Task: estimate the r2SCAN+D4 result for Li2TlGaS4 (I-4).
Answer: mean electronic relative permittivity 5.257, long-wavelength refractive index (mean over directions) 2.293 and birefringence (extraordinary less ordinary index) 0.098

Q: What does PET-OMAD-S (machine-learned potential) give for CdInPSe (R3m, no. 160) (-3% uniaxial strain along [0001])?
A: The volume is 26 Å³ per atom.

Task: estimate the r2SCAN meta-GGA result for MgGeF₄ (Amm2, no. 38).
Answer: volume 12 Å³ per atom

Task: estimate the LAK result for LiAgAlGaS₄ (I4̄, no. 82).
Answer: volume 21 Å³ per atom

Task: estimate the DFT (PBEsol) result for ZnAl2SnBi4 (I-42m).
Answer: volume 33 Å³ per atom

Q: What does HSE06 hybrid DFT give for ordered In₂.₅Ga₀.₅S₄ (I4̄, no. 82) (at 8 GPa)?
A: The volume is 19 Å³ per atom.

Q: What does DFT (PBEsol) give for RbNaMg₂As₂ (P4mm, no. 99) (remark: doubtful)?
A: The static dielectric constant is 15.

Q: What does PET-MAD-S 1.6 (machine-learned potential) give for Cd₄S₂SeTe (P4̄m2, no. 115)?
A: The bulk modulus is 50 GPa.

Task: estimate the OFR2 result for Al₃Sc₂Au₂Zn (P4̄m2, no. 115) (remark: doubtful: it includes the strain energy of another functional's geometry).
Answer: formation energy -0.5 eV per atom

Q: What does SevenNet-0 (machine-learned potential) give for Ba₃LaO₄ (C2/m, no. 12) (-3% biaxial strain in the (001) plane) (remark: without LO-TO splitting)?
A: The highest zone-center phonon is 327 cm⁻¹.

Task: estimate the DFT (PBEsol) result for Cd₂Zn₃SeTe₄ (R3m, no. 160).
Answer: bulk modulus 48 GPa

Task: estimate the r2SCAN meta-GGA result for Fe₂Co (I4/mmm, no. 139) (at 8 GPa).
Answer: lowest optical phonon at the zone centre (negative if imaginary) 261.6 cm⁻¹

Q: What does BEEF-vdW give for Nb₂CN (P6₃/mmc, no. 194)?
A: The volume is 11 Å³ per atom.

Task: estimate the DFT (PBEsol) result for MgZrAuAg (F4̄3m, no. 216).
Answer: bulk modulus 117 GPa

Task: estimate the r2SCAN meta-GGA result for BaPdTe (I4₁md, no. 109).
Answer: formation energy -1.4 eV per atom

Task: estimate the DFT (PBEsol) result for InAl₃SbAs₃ (Pm, no. 6).
Answer: formation energy -0.3 eV per atom

Q: What does PET-OMAD-S (machine-learned potential) give for Cu₃NbSeTe₃ (R3m, no. 160)?
A: The lowest optical phonon at the zone centre (negative if imaginary) is 56.93 cm⁻¹.

Task: estimate the SevenNet-0 (machine-learned potential) result for MgLu₂SiO₆ (I4/m, no. 87).
Answer: formation energy -3.1 eV per atom

Q: What does HSE06 hybrid DFT give for CdZn₃S₃Te (P3m1, no. 156) (at 1 GPa)?
A: The volume is 23 Å³ per atom.

Q: What does HSE06 hybrid DFT give for Ba₃Pt₂AuAs₃ (R32, no. 155)?
A: The formation energy is -1.1 eV per atom.

Q: What does DFT (PBEsol) give for Sc₂In₂GaN₅ (C2/m, no. 12)?
A: The static dielectric constant is 61.

Task: estimate the DFT (PBEsol) result for RbAlPH (P63mc).
Answer: elastic constant C33 56.86 GPa, elastic constant C44 25.60 GPa, Poisson's ratio (Hill average) 0.236, longitudinal speed of sound in a polycrystal 5.181 km/s, transverse speed of sound in a polycrystal 3.046 km/s and elastic Debye temperature 362.6 K

Q: What does r2SCAN meta-GGA give for InGa5B2N8 (R3m)?
A: The computed smallest direct gap is 1.248 eV.

Q: What does SevenNet-l3i5 (machine-learned potential) give for rock salt scandium monoselenide (Fm3̄m, no. 225) (+1.5% biaxial strain in the (110) plane, other dimensions held)?
A: The lowest optical phonon at the zone centre (negative if imaginary) is 209.5 cm⁻¹.